Calculated properties

r2SCAN+D3(BJ) gives LaCu2BiO2Se2 (space group P4mm) (remark: doubtful) an ε$_s$ of 41.5.